{"formula": "gaseous Hf(NH2)", "case": "name: amidohafnium", "xc": "binary-encounter-Bethe (BEB) theory on Hartree-Fock orbitals with an ωB97M-V threshold", "remark": "not checked against measurements; its ionization threshold is unsure; Hartree-Fock's electronic state may differ from DFT's", "total electron-impact ionization cross section at 8 eV [Å²]": 0.895, "total electron-impact ionization cross section at 10 eV [Å²]": 2.26, "total electron-impact ionization cross section at 12 eV [Å²]": 3.44, "total electron-impact ionization cross section at 15 eV [Å²]": 4.88, "total electron-impact ionization cross section at 20 eV [Å²]": 6.64, "total electron-impact ionization cross section at 30 eV [Å²]": 8.37}
{"formula": "gaseous Sn(CF3)", "case": "name: (trifluoromethyl)tin", "xc": "binary-encounter-Bethe (BEB) theory on Hartree-Fock orbitals with an ωB97M-V threshold", "remark": "not checked against measurements", "total electron-impact ionization cross section at 8 eV [Å²]": 0.0487, "total electron-impact ionization cross section at 10 eV [Å²]": 0.495, "total electron-impact ionization cross section at 12 eV [Å²]": 1.05, "total electron-impact ionization cross section at 15 eV [Å²]": 1.81, "total electron-impact ionization cross section at 20 eV [Å²]": 3.01, "total electron-impact ionization cross section at 30 eV [Å²]": 5.25}
{"formula": "gaseous ZnEt2(NMe3)", "case": "name: diethyl(trimethylamine)zinc", "xc": "binary-encounter-Bethe (BEB) theory on Hartree-Fock orbitals with an ωB97M-V threshold", "remark": "not checked against measurements", "total electron-impact ionization cross section at 8 eV [Å²]": 0.0246, "total electron-impact ionization cross section at 10 eV [Å²]": 0.537, "total electron-impact ionization cross section at 12 eV [Å²]": 1.24, "total electron-impact ionization cross section at 15 eV [Å²]": 3.26, "total electron-impact ionization cross section at 20 eV [Å²]": 8.46, "total electron-impact ionization cross section at 30 eV [Å²]": 16.4}
{"formula": "gaseous Cr(PF3)3", "case": "name: tris(trifluorophosphine)chromium", "xc": "binary-encounter-Bethe (BEB) theory on Hartree-Fock orbitals with an ωB97M-V threshold", "remark": "not checked against measurements; Hartree-Fock's electronic state may differ from DFT's; a ground state's spin is unsure", "total electron-impact ionization cross section at 8 eV [Å²]": 0.137, "total electron-impact ionization cross section at 10 eV [Å²]": 0.483, "total electron-impact ionization cross section at 12 eV [Å²]": 0.828, "total electron-impact ionization cross section at 15 eV [Å²]": 1.50, "total electron-impact ionization cross section at 20 eV [Å²]": 3.09, "total electron-impact ionization cross section at 30 eV [Å²]": 8.18}